* GaAl3P4 [P-43m], Ru on Ga's site, an ordered alloy: DFT (r2SCAN) net atomic charge of Ru from Bader analysis, defect charge state +1 0.25 e, net atomic charge of Ru from Bader analysis, defect charge state 0 0.23 e, net atomic charge of Ru from Bader analysis, defect charge state -1 0.19 e, net atomic charge of Ru from Bader analysis, defect charge state -2 0.12 e